the half-Heusler ScAuSn(1 1 0) surface in F4̄3m (6.9 Å thin film) was studied in DFT (PBE), where its workfunction equals 4.34 eV. Within PET-OMat-S (machine-learned potential), In substituting for Ta (site 1 of 2) in TaSiC2 in P3m1 (under +1.5% of biaxial strain in the (0001) plane (on the ordered crystal's own axes), 1 in 8) is found to have a substitution energy of 1.89 eV. A neutral hydrogen interstitial defect in B1 In1 P2 in R3m (relative to the pure elements, supercell of 28 atoms) was studied in DFT-LDA (remark: doubtful: it includes the strain energy of another functional's geometry), where its ΔEf equals -0.59 eV. Within DFT-LDA, a boron-on-silicon substitution in O4 Si1 Sn1 in Pc (sublattice concentration 1/4) is found to have a cell spin magnetic moment of 1 Bohr magnetons and a maximum spin magnetic moment on a single atom of 0.428 Bohr magnetons. Within PBE+D3(BJ), a two-dimensional (2D) nanosheet of O2 W1 in R3m (1L) is found to have a CBM depth below vacuum of 4.97 eV. Within DFT (PBEsol), the (0001) surface of trigonal Te in P3121 (4.0 Å film) is found to have a surface energy per unit area of 0.61 J/m². the C1 Hf1 N1 Nb1(1 1 0) surface in P4/mmm (9.0 Å thin film) was studied in DFT (PBE), where its calculated electronic band gap equals 0.00 eV. Within DFT (PBEsol), the Cr1 Ge1 Te2(0 0 1) surface in Pnnm (6.1 Å thin film) is found to have a DOS within ~0.2 eV of EF of 0.496 states/eV per atom, a spin polarization P close to the Fermi level of 55.52 % and a maximum spin magnetic moment on a single atom of 3.717 Bohr magnetons. Within rSCAN, N2 O1 Si1 Ti1 in Cc (remark: doubtful) is found to have a hole effective mass mh* harmonically averaged over directions of 2.423 m0. Within r2SCAN meta-GGA, a germanium-on-arsenic substitution in As1 Nb3 in Pm3̄n (25% Ge doping) is found to have a DOS within ~0.4 eV of EF of 0.799 states/eV per atom. Within DFT-LDA, fcc Th is found to have a DOS within ~0.4 eV of EF of 1.285 states/eV per atom. Within MACE-MPA-0 (machine-learned potential), the (100) surface of Cu2NiSn in Pmmn (4.3 Å film) is found to have a surface energy per unit area of 0.86 J/m². Within DFT (PBEsol), the (010) surface of MgCdZnO3 in Cm (5.0 Å film) is found to have a mean distance to the closest neighbouring atom of 1.926 angstrom, a slab thickness between the outermost nuclei of 3.434 angstrom and a separation of the closest pair of atoms of 1.836 angstrom. An arsenic-on-phosphorus substitution (3-fold site) in Au2 P3 in C2/m (sublattice concentration 1/18) was studied in BLYP (remark: doubtful: it includes the strain energy of another functional's geometry), where its substitution energy equals 0.15 eV. Within WC, Hf1 Mg1 O6 Sn1 Zn1 in R3 is found to have a hole effective mass mh* harmonically averaged over directions of 2.690 m0. Within DFT (PBE), the B1 ScN(0 0 1) surface (20.3 Å thin film) is found to have a DOS within ~0.2 eV of EF of 0.017 states/eV per atom. Within RPBE, In3 N4 Y1 in Pmmm is found to have a DOS within ~0.4 eV of EF of 0.023 states/eV per atom. Within DFT (PBE), the Hf1 O2(1 0 0) surface in P4₂/nmc (5.3 Å thin film) is found to have an IP of 4.84 eV. the B2 Sc1 V1(1 0 0) surface in Pmn2₁ (9.2 Å thin film) was studied in PET-OMAD-S (machine-learned potential), where its surface energy per unit area equals 2.73 J/m². Pb6 S5 Se1 in C2/m was studied in HSE06@PBE, where its calculated smallest valence-to-conduction band gap at the same k-point equals 0.556 eV. Within optB86b-vdW, the Ag1 Cu1 Pt1 Zn1(1 1 0) surface in Pmm2 (4.5 Å thin film) is found to have a DOS within ~0.2 eV of EF of 0.383 states/eV per atom. Within DFT (PBEsol), the (110) surface of B2 HfCo in Pm-3m (8.8 Å film) is found to have a workfunction of 4.01 eV. Within WC, the (110) surface of L10 NiPt in P4/mmm (7.6 Å film) is found to have a DOS within ~0.2 eV of EF of 1.607 states/eV per atom, a spin polarization P close to the Fermi level of -49.97 % and a maximum spin magnetic moment on a single atom of 0.788 Bohr magnetons. Within DFT (PBEsol), the Co1 Cr1 Fe1 Zn1(1 1 0) surface in F4̄3m (6.1 Å thin film) is found to have a workfunction of 4.62 eV.